DFT results

crystal; system; functional; remark; result
bare hexagonal La2O3(0001); "surface O atom (bonded to 2 La, and to C of the adsorbate; 1.2 Å above the adsorbate-free surface's top heavy atom) beside reacted hexafluorobutadiene (split into 3 × F (on La) and C4F3 (on La and O)), coverage 0.83 per nm²"; r²SCAN ΔSCF on r²SCAN+rVV10 geometries; "its lab check passed, but had no case like this; other products may be lower; a little less sure, as it converged slowly"; core-level O 1s binding energy (from the vacuum level of the adsorbate-free surface, calibrated to one measured line) 536.73 eV
amorphous HfO2 layer between (110)-oriented tungsten electrodes with an additional 6.2 oxygen atoms per square nanometre; "O atom (bonded to 4 Hf at 2.08 to 2.50 Å; 2.6 Å from the defect's centre; 3.7 Å into the amorphous HfO2 from the electrode's outer plane) at interstitial O (1.4 Å outside the electrode's outer plane) in a stack"; PBEsol ΔSCF on r²SCAN geometries; "atoms' shifts narrowly missed their lab check; one small model of the interface; the stack has a lower, rebuilt form; the oxide's binding energies are probably too high"; core-level O 1s binding energy (from the Fermi level, calibrated to one measured line) 531.55 eV
α-quartz SiO2(10-10) with 7.6 vicinal silanols per nm²; "surface O atom (bonded to Si; accepting an H bond from N, accepting an H bond from O; 0.4 Å below the adsorbate-free surface's top heavy atom) beside reacted SiMe3(NMe2) (turned into C5H16NSi (with H from the slab, with no bond to the surface)), coverage 0.76 per nm²"; PBEsol ΔSCF on r²SCAN+rVV10 geometries; "its lab check passed, but had no case like this; other products may be lower"; "core-level O 1s binding energy (from the vacuum level of the adsorbate-free surface, calibrated to one measured line) 536.18 eV; core-level O 1s binding-energy shift (relative to the substrate's own line) -1.89 eV"
clean (10-10) surface of wurtzite ZnO; "surface O atom (bonded to Zn, and to W of the adsorbate; 2.0 Å above the adsorbate-free surface's top heavy atom) beside the adsorbed product of the step WF5* → WF4* + F* (earlier: WF6 dissociates at its bond to F), coverage 0.75 per nm²"; r²SCAN ΔSCF on r²SCAN+rVV10 geometries; "its lab check passed, but had no case like this; the product may have lower forms; less sure, as electrons probably drifted into a level that the hole pulls down"; "core-level O 1s binding energy (from the vacuum level of the adsorbate-free surface, calibrated to one measured line) 536.87 eV; core-level O 1s binding-energy shift (relative to the substrate's own line) 1.40 eV; final-state (screening) part of the O 1s shift (relative to the substrate's own line) 0.26 eV"
fluorinated m-HfO2(001) with 7.6 bridging F/nm²; "O atom (bonded to C; one of 4 alike) of intact adsorbed Mo(CO)6, coverage 0.95 per nm²"; r²SCAN ΔSCF on r²SCAN+rVV10 geometries; "its lab check passed, but had no case like this; one of several forms of this termination; the surface is metastable, as it has a lower form"; "core-level O 1s binding energy (from the vacuum level of the adsorbate-free surface, calibrated to one measured line) 539.90 eV; core-level O 1s binding-energy shift (relative to the substrate's own line) 3.46 eV; initial-state part of the O 1s shift (relative to the substrate's own line) 2.55 eV; final-state (screening) part of the O 1s shift (relative to the substrate's own line) 0.91 eV"
F-terminated Si(100)-(2×1) (one F per dimer atom); "O atom (in C5H2F6O2; bonded to H and C; donating an H bond to O) of reacted hexafluoroacetylacetone (enol) (inserted into a surface Si-Si bond), coverage 0.85 per nm²"; HSE06 ΔSCF on r²SCAN+rVV10 geometries; "its lab check passed, but had no case like this; other products may be lower"; core-level O 1s binding energy (from the vacuum level of the adsorbate-free surface, calibrated to one measured line) 539.25 eV
bare a-Al2O3; "surface O atom (bonded to 2 Al, and to Zn of the adsorbate; 0.3 Å below the adsorbate-free surface's top heavy atom) beside intact adsorbed ZnEt2, coverage 0.90 per nm²"; PBEsol ΔSCF on r²SCAN+rVV10 geometries; "its lab check passed, but had no case like this; one small patch, and a learned potential made the glass; at best metastable, as a reacted form is lower; a bond of the surface opens"; "core-level O 1s binding energy (from the vacuum level of the adsorbate-free surface, calibrated to one measured line) 536.40 eV; core-level O 1s binding-energy shift (relative to the substrate's own line) -0.49 eV"
sandwich of m-phase HfO2(010) between molybdenum (110) slabs (oxygen content raised by 5.6 atoms per nm²); "O atom (bonded to 3 Hf at 2.04 to 2.13 Å; 2.6 Å from the defect's centre; 3.8 Å into the monoclinic HfO2(010) from the electrode's outer plane) at interstitial H (1.6 Å into the monoclinic HfO2(010) from the electrode's outer plane) in a stack"; LAK ΔSCF on r²SCAN geometries; "atoms' shifts narrowly missed their lab check; one small model of the interface; the oxide's binding energies are probably too high"; core-level O 1s binding energy (from the Fermi level, calibrated to one measured line) 530.59 eV
hydroxylated (111)-oriented slab of bixbyite In2O3 with 3.4 bridged OH groups per nm²; "surface O atom (bonded to 3 In, and to Sn of the adsorbate; 0.6 Å below the adsorbate-free surface's top heavy atom) beside the adsorbed product of the step O-Sn(NMe2)3* + H2O → O-Sn(NMe2)2(OH)* + HNMe2 (earlier: Sn(NMe2)4 binds at O-H and loses NMe2 as HNMe2), coverage 0.56 per nm²"; r²SCAN ΔSCF on r²SCAN+rVV10 geometries; "its lab check passed, but had no case like this; the product may have lower forms"; "core-level O 1s binding energy (from the vacuum level of the adsorbate-free surface, calibrated to one measured line) 533.97 eV; core-level O 1s binding-energy shift (relative to the substrate's own line) 0.10 eV; initial-state part of the O 1s shift (relative to the substrate's own line) 0.10 eV; final-state (screening) part of the O 1s shift (relative to the substrate's own line) 0.00 eV"
bare monoclinic ZrO2(-111); "surface O atom (bonded to Zr, and to Si of the adsorbate; 0.7 Å above the adsorbate-free surface's top heavy atom) beside the adsorbed product of the step SiCl3* → SiCl2* + Cl* (earlier: Si2Cl6 dissociates at its bond to SiCl3; SiCl3 = trichlorosilyl), coverage 0.75 per nm²"; r²SCAN ΔSCF on r²SCAN+rVV10 geometries; "its lab check passed, but had no case like this; the product may have lower forms"; "core-level O 1s binding energy (from the vacuum level of the adsorbate-free surface, calibrated to one measured line) 535.35 eV; core-level O 1s binding-energy shift (relative to the substrate's own line) 0.20 eV; initial-state part of the O 1s shift (relative to the substrate's own line) -0.62 eV; final-state (screening) part of the O 1s shift (relative to the substrate's own line) 0.82 eV"
AlN(10-10), with one OH on each top Al and one H on each top N; "surface O atom (bonded to H and Al, and to Ti of the adsorbate; donating an H bond to O; level with the adsorbate-free surface's top heavy atom; one of 2 alike) beside intact adsorbed TiCl4, coverage 1.08 per nm²"; PBEsol ΔSCF on r²SCAN+rVV10 geometries; "its lab check passed, but had no case like this; the surface is metastable, as it has a lower form"; core-level O 1s binding energy (from the vacuum level of the adsorbate-free surface, calibrated to one measured line) 536.80 eV
amorphous Ta2O5 surface at a coverage of 4.7 OH per nm²; "surface O atom (bonded to 2 H and Ta; donating an H bond to O; 2.3 Å below the adsorbate-free surface's top heavy atom) beside the adsorbed product of the step O-H* + O-TaCl4* → (O)2TaCl3* + HCl (earlier: TaCl5 binds at O-H and loses Cl as HCl), coverage 0.79 per nm²"; r²SCAN ΔSCF on r²SCAN+rVV10 geometries; "its lab check passed, but had no case like this; one small patch, and a learned potential made the glass; the surface is metastable, as it has a lower form; the product may have lower forms"; "core-level O 1s binding energy (from the vacuum level of the adsorbate-free surface, calibrated to one measured line) 538.75 eV; core-level O 1s binding-energy shift (relative to the substrate's own line) 3.51 eV; initial-state part of the O 1s shift (relative to the substrate's own line) 1.39 eV; final-state (screening) part of the O 1s shift (relative to the substrate's own line) 2.12 eV"